DFT results

When Hf₂CuAuGa₂ (space group P3m1) is calculated with r²SCAN, the real relative permittivity (n² − k²) at 633 nm is 4.9 and the imaginary part of the dielectric function at 633 nm is 26. When La₈Ir₅Pd (space group I-4) is calculated with r²SCAN, the plasma energy is 2.60 eV, the Fermi velocity v_F (rms) is 3.93 ×10⁵ m/s, the ρ_0 × λ is 30.0 ×10⁻¹⁶ Ω m², the minimum plasma frequency is 2.53 eV, the largest intraband plasma frequency is 2.64 eV and the ρλ product along the best axis is 29.5 ×10⁻¹⁶ Ω m². We ran r²SCAN+rVV10 on GaNbO4 (space group I-4) and found that its electron effective mass is 1.20 m_e. We ran r²SCAN on CuSc₅Se₈ (space group F-43m) and found that its average Cu Bader charge is 0.50 e, its average Sc Bader charge is 1.81 e and its average Se Bader charge is -1.19 e. We ran r²SCAN on La₃Pd₅Ge (space group Imma) and found that its average La Bader charge is 1.49 e, its average Pd Bader charge is -0.88 e and its average Ge Bader charge is -0.09 e. We ran r²SCAN on Ti₂CrIr₂AgAl₂ (space group P-4m2) and found that its absolute value of the nuclear quadrupole coupling constant of chromium is 1.48 MHz, its position of the highest-frequency peak in the chromium NQR spectrum is 0.738 MHz, its main component V_zz of the EFG tensor at Ag is 0.39 ×10²¹ V/m², its EFG asymmetry (Ag) is 0.00, its main component V_zz of the EFG tensor at Al is -0.63 ×10²¹ V/m² and its EFG asymmetry (Al) is 0.70. We ran r²SCAN+U on Cs₂LiNiF₆ (space group C2/m) and found that its net magnetic moment μ is 0.1 μ_B/atom. When RaCd₂Sb₂ (space group P-3m1) is calculated with r²SCAN+rVV10, the hole effective mass in the ab plane is 0.26 m_e and the hole eff. mass (c direction) is 0.54 m_e. We ran r²SCAN shifted to the HSE06 gap on PrBiCu₂O₂Se₂ (space group P4mm) and found that its refractive index at 589 nm (E ⊥ c) is 3.23 and its refractive index along the c axis at 589 nm is 3.33. When Ti₂CoRh (space group P4/mmm) is calculated with r²SCAN, the 400–700 nm absorption cross section per volume of a sphere in water in the small-particle limit is 10 μm²/μm³ and the 700–1350 nm absorption cross section per volume of a sphere in water in the small-particle limit is 5.2 μm²/μm³. We ran r²SCAN+rVV10 on RbNdTe₄ (space group P4/nbm) and found that its hole effective mass in the ab plane is 0.27 m_e and its hole eff. mass (c direction) is 28 m_e. When C₆H₅O₃N (space group P2₁) is calculated with r²SCAN + SOC, the VB spin splitting is 0.00 meV and the spin splitting Δ_CB is 0.00 meV. We ran r²SCAN+rVV10 on K₂BaMgSb₂ (space group Pmc2₁) and found that its main component V_zz of the EFG tensor at Ba is 6.10 ×10²¹ V/m², its EFG asymmetry (Ba) is 0.16, its absolute value of the nuclear quadrupole coupling constant of barium is 34.8 MHz, its position of the highest-frequency peak in the barium NQR spectrum is 17.5 MHz, its main component V_zz of the EFG tensor at Mg is -0.78 ×10²¹ V/m² and its EFG asymmetry (Mg) is 0.42. We ran r²SCAN shifted to the HSE06 gap on LaCuNb₂O₇Br (space group P4/mmm) and found that its theoretical onset–gap separation (E_onset − E_gap) is 0.06 eV, its direct optical absorption onset E_onset at 10 μm⁻¹ is 2.38 eV, its absorption coefficient at 589 nm from direct transitions is 6.2 per μm and its photovoltaic efficiency limit of a 0.5 μm film from direct optical transitions is 24.2 %. We ran r²SCAN on MoCoIr₂ (space group Cmcm) and found that its ΔE_f is -0.2 eV atom⁻¹. We ran r²SCAN on Y2AuAl6Si4 (space group R-3m) and found that its average volume of yttrium atoms by Bader partitioning is 16.3 Å³, its average volume of gold atoms by Bader partitioning is 38.6 Å³, its average volume of aluminum atoms by Bader partitioning is 7.9 Å³ and its average volume of silicon atoms by Bader partitioning is 34.0 Å³. When CaY₂Ag₃In₃ (space group Amm2) is calculated with r²SCAN, the In 5p PDOS per atom integrated over occupied states is 2.6 and the indium 5p band centre (filled states only, Fermi level at zero) is -2.20 eV. When Ca₅Cu₃ (space group I4/mcm) is calculated with r²SCAN, the average volume of calcium atoms by Bader partitioning is 17.9 Å³ and the average volume of copper atoms by Bader partitioning is 41.8 Å³. When C₁₂H₈FeN₁₀ (space group C2/m) is calculated with r²SCAN+rVV10, the K_0 is 21 GPa. We ran r²SCAN+U on CuCoF₅ (space group Immm) and found that its theoretical band-gap energy is 1.7 eV. We ran r²SCAN on Fe2HfSb (space group P63/mmc) and found that its main component V_zz of the EFG tensor at Fe is -3.59 ×10²¹ V/m², its EFG asymmetry (Fe) is 0.38, its main component V_zz of the EFG tensor at Hf is -1.97 ×10²¹ V/m², its EFG asymmetry (Hf) is 0.74, its absolute value of the nuclear quadrupole coupling constant of hafnium is 160 MHz and its position of the highest-frequency peak in the hafnium NQR spectrum is 32.4 MHz. We ran r²SCAN on LaNi₄Ag (space group F-43m) and found that its theoretical band-gap energy is 0.0 eV. When Nb3CuN (space group Cmcm) is calculated with r²SCAN, the ε_2^inter(0.5 eV) is 59, the ε_2^inter(0.75 eV) is 49, the ε_2^inter(1 eV) is 39, the ε_2^inter(1.25 eV) is 32, the ε_2^inter(1.5 eV) is 30 and the ε_2^inter(2 eV) is 26. When Mg₂HfZrN₄ (space group P2/m) is calculated with r²SCAN, the average volume per atom is 11 A^3/atom. We ran r²SCAN on IrCuIn2 (space group Amm2) and found that its ε_2^inter(3 eV) is 14 and its ε_2^inter(5 eV) is 10. We ran r²SCAN on MgInCrS₄ (space group Imma) and found that its density of states effective mass for electrons is 1.5 m_e, its N_C (300 K) is 4.8e+19 cm^-3, its energy difference from the first conduction band to the next with the same spin is 0.00 eV, its hole mass is 1.2 m_e, its density-of-states mass m_d* for holes is 1.8 m_e and its VB effective density of states at 300 K is 5.9e+19 cm^-3. When Ba2In3Ga4Ge (space group P-4m2) is calculated with r²SCAN, the wavelength of the dip in R(λ) is 540 nm and the minimum reflectance of the dip is 58 %. When UAl₂ (space group Fd-3m) is calculated with r²SCAN, the real relative permittivity (n² − k²) at 633 nm is -3.4 and the imaginary part of the dielectric function at 633 nm is 25. When YGa5Al (space group P4/mmm) is calculated with r²SCAN, the Y 4d PDOS per atom integrated over occupied states is 2.5, the yttrium 4d band centre (filled states only, Fermi level at zero) is -2.50 eV, the Ga 4s PDOS per atom integrated over occupied states is 1.1, the gallium 4s band centre (filled states only, Fermi level at zero) is -5.96 eV, the Ga 4p PDOS per atom integrated over occupied states is 1.9 and the gallium 4p band centre (filled states only, Fermi level at zero) is -3.28 eV. We ran r²SCAN+rVV10 on Rb₂PbPuSe₄ (space group P2/m) and found that its ΔE_f is -1.4 eV atom⁻¹. We ran r²SCAN on W3Al2Si4 (space group C2) and found that its electronic density of states N(E_F) with SO coupling is 0.36 per eV per atom and its spin-orbit-corrected cohesive energy E_coh is 5.65 eV atom⁻¹. We ran r²SCAN on Ca₈PdIn₂ (space group C2/m) and found that its CIELAB lightness L* is 79, its colour parameter a* is 0.00, its b* is 4 and its chroma C* is 4.